Calculated properties

Compound, System, Theory, Remark, Result
"amorphous mixed oxide of indium, gallium and zinc in the atomic proportions 10:1:1", "In atom (bonded to 5 O; to 6 O without the defect; 2.23 Å from the defect) at an O vacancy (charge +2; the missing O was bonded to 3 In and 1 Zn; nearest metals In at 2.0 Å, Zn at 2.2 Å, In at 2.2 Å, In at 2.9 Å and Zn at 3.1 Å)", LAK on r²SCAN geometries, "such values missed their lab check, which had only other elements; a learned potential made the glass; includes a lasting rearrangement of the glass", ¹¹⁵In nuclear quadrupole coupling constant (C_Q) 117 MHz
"amorphous mixed oxide of indium, gallium and zinc in the atomic proportions 1:1:2", "O atom (bonded to 1 Ga and 3 Zn; 3.06 Å from the defect) at interstitial H (charge -1; as a hydroxyl; nearest metals Zn at 2.4 Å, Zn at 2.4 Å, Zn at 2.5 Å, Zn at 2.8 Å and In at 2.9 Å)", DFT-r2SCAN, "not checked against measurements; a learned potential made the glass; it may ionize in a larger cell; metals trap two of the electrons, and in HSE06 such forms are almost never as stable as charge +1; includes a lasting rearrangement of the glass; without the cell's charged background, about 0.2 eV higher per unit of positive charge; with the core hole its sign may differ", initial-state O 1s core-level shift (CLS) from the mean O binding energy in the defect-free film 0.17 eV; defect-induced initial-state shift in the O 1s binding energy of the same atom 0.04 eV
a single P adatom on Zr(0001), -, r²SCAN+rVV10, not checked against measurements; the slab's magnetism may be an artefact, adsorption energy referenced to the isolated gas-phase atom (negative if bound) -5.770 eV
Zn at the coincidence interface of Mo(110) with O-terminated α-quartz SiO2(0001), "one solute atom per 1.19 nm², matched at 17:6 surface cells, rotated by 4.7°, SiO2 strained by -0.9% and -4.3%", DFT-r2SCAN, "not checked against measurements; an idealized interface, with no sites tried inside the SiO2; the partner has distorted; the conductor would break within itself first; the fracture surfaces are metastable; the bare oxygen-rich face may have a lower form", "surface segregation energy, substitutional solute in bulk Mo to the Mo fracture surface, negative if bound -2.59 eV"
"hydroxylated monoclinic HfO₂(-111), with 2.3 terminal OH and 2.3 bridging OH per nm²", "reaction O-H* + O-AlMe2* → (O)2AlMe* + CH4 (later ligand exchange; following O-H* + AlMe3 → O-AlMe2* + CH4; the grafted Al is bonded to one O and one OH of the surface), 1.31 nm² cell", r²SCAN+rVV10, charges from the smooth valence density, net Bader charge of the reacting H at the TS 0.42 e; net Bader charge of the reacting O at the TS -1.39 e; net Bader charge of the reacting Al at the TS 2.39 e; net Bader charge of the reacting C at the TS -0.62 e
quartz-type GeO₂, "Hf-Hf pair (Hf_Ge–Hf_Ge), charge +1, spin 1/2, about C1 symmetry, nucleus: O with 1 Ge at 1.73 Å and 1 Hf at 1.92 Å, 2.68 Å from the atom with the most spin", r²SCAN on HSE06 geometries, "a lower, rearranged state exists; in a test radical the isotropic part was over 25% off the all-electron value", isotropic hyperfine parameter a for ¹⁷O -5.45 MHz; anisotropic ¹⁷O hyperfine coupling constant b (A∥ = a + 2b) -8.51 MHz
α-SiO₂(0001) (quartz) with 9.7 geminal Si–OH groups per nm², "B atom (bonded to 3 H, and to O of the surface) of intact adsorbed BH3, coverage 0.70 per nm²", r²SCAN ΔSCF on r²SCAN+rVV10 geometries, not checked against measurements, B 1s chemical shift referenced to the boron atom bonded to 3 H in the free BH₃ molecule -3.17 eV; initial-state contribution to the B 1s core-level shift relative to B bonded to 3 H in gas-phase BH₃ -1.07 eV; final-state relaxation contribution to the B 1s chemical shift from boron bonded to 3 hydrogen atoms in the free BH₃ molecule -2.10 eV
gaseous PMe2(OiPr), name: isopropoxydimethylphosphine, ωB97M-V without VV10//ωB97X-D3(BJ), not checked against measurements, mean static electronic polarisability 14.4 Å^3